{"formula": "monoclinic hafnium oxide", "case": "(Lu_Hf + Sc_Hf) complex, charge -1, spin 1/2, about C1 symmetry, nucleus: Lu with 7 O at 2.14 to 2.33 Å, part of the defect, 2.24 Å from the atom with the most spin", "xc": "PBEsol on HSE06 geometries", "remark": "this charge is never the stable one; the isotropic part lacks core polarization", "isotropic ¹⁷⁵Lu hyperfine coupling a [MHz]": -21.8, "anisotropic ¹⁷⁵Lu hyperfine constant b (A∥ = a + 2b) [MHz]": 1.00}